DFT results

## ordered Mg0.5Hg0.5Te [Pmn2_1]
r²SCAN-L results
formation energy from the elements: -0.49 eV/atom

## Cd2ZnSTe2 [Imm2]
DFT (LDA) results
formation energy from the elements: -0.44 eV/atom

## GeSi5 [Cmc2_1]
DFT (LDA) results
formation energy from the elements: 0.11 eV/atom

## ordered LiGa0.5Al0.5O2 [I-4]
r²SCAN+D3(BJ) results
remark: doubtful: it includes the strain energy of another functional's geometry
formation energy from the elements: -2.55 eV/atom

## IrNiSn4 [R-3m]
BEEF-vdW results
formation energy from the elements: -0.19 eV/atom

## TiNbGe [Pmm2]
SevenNet-0 (machine-learned potential) results
formation energy from the elements: -0.52 eV/atom

## La2InCu [Fm-3m]
BEEF-vdW results
formation energy from the elements: -0.30 eV/atom

## NaMoGa2F6 [Fm-3m]
DFT (r2SCAN) results
formation energy from the elements: -2.23 eV/atom

## TaRuFeZn [F-43m]
SevenNet-l3i5 (machine-learned potential) results
formation energy from the elements: -0.25 eV/atom

## MgTiAgIn [P4mm]
DFT (PBEsol) results
formation energy from the elements: -0.12 eV/atom

## KVBr4Cl2 [I-4m2]
SCAN results
remark: doubtful: it includes the strain energy of another functional's geometry
formation energy from the elements: -1.29 eV/atom

## La2Ag2SiGa [P3m1]
PET-OMat-S (machine-learned potential) results
formation energy from the elements: -0.50 eV/atom

## AgHg2InSeS3 [Cm]
r²SCAN+SOC results
formation energy from the elements: -0.42 eV/atom

## Pd2Ge [I4/mmm]
MS0 results
formation energy from the elements: -0.56 eV/atom

## Sc4Au6CuPd [I4mm]
SevenNet-0 (machine-learned potential) results
formation energy from the elements: -0.78 eV/atom

## NbAu2 [P6/mmm]
SCAN results
formation energy from the elements: -0.27 eV/atom

## Ti2AuZn [I4/mmm]
DFT (r2SCAN) results
formation energy from the elements: -0.33 eV/atom

## Sn5C3 [R3m]
DFT (PBEsol) results
formation energy from the elements: 0.62 eV/atom

## Y2Rh3Cu [R-3m]
DFT (r2SCAN) results
formation energy from the elements: -0.67 eV/atom

## PSI [C2/m]
r²SCAN+D3(BJ) results
formation energy from the elements: -0.20 eV/atom

## CsRbCdZn2O4 [Cm]
DFT (LDA) results
remark: doubtful: it includes the strain energy of another functional's geometry
formation energy from the elements: -1.49 eV/atom

## In3GaAl2Sb6 [P3m1]
vdW-DF-C09 results
remark: doubtful: it includes the strain energy of another functional's geometry
formation energy from the elements: -0.06 eV/atom

## MgZn3S4 [P-4m2]
r²SCAN+D3(BJ) results
remark: doubtful: it includes the strain energy of another functional's geometry
formation energy from the elements: -1.19 eV/atom

## Rb2YGaBr6 [R-3]
DFT (PBEsol) results
formation energy from the elements: -1.71 eV/atom

## ordered Sc2S0.5Se1.5Te [R3m]
DFT (r2SCAN) results
remark: doubtful: it includes the strain energy of another functional's geometry
formation energy from the elements: -1.76 eV/atom

## SrSnSO6 [P312]
RPA@r²SCAN results
formation energy from the elements: -1.78 eV/atom

## Nb2BC [Amm2]
DFT (PBEsol) results
formation energy from the elements: -0.43 eV/atom

## ZrRuZn [P-62m]
revTPSS results
remark: doubtful: it includes the strain energy of another functional's geometry
formation energy from the elements: -0.35 eV/atom

## Sc3HfTi2P6 [C2/m]
PET-OMAD-S (machine-learned potential) results
formation energy from the elements: -1.41 eV/atom

## TiW2MoS2Se6 [Pmm2]
vdW-DF-cx results
remark: doubtful: it includes the strain energy of another functional's geometry
formation energy from the elements: -0.78 eV/atom

## CaScSe2 [P4/mmm]
optB88-vdW results
formation energy from the elements: -1.94 eV/atom

## K2NaTiOF5 [I4mm]
SevenNet-l3i5+D3(BJ) (machine-learned potential) results
formation energy from the elements: -3.14 eV/atom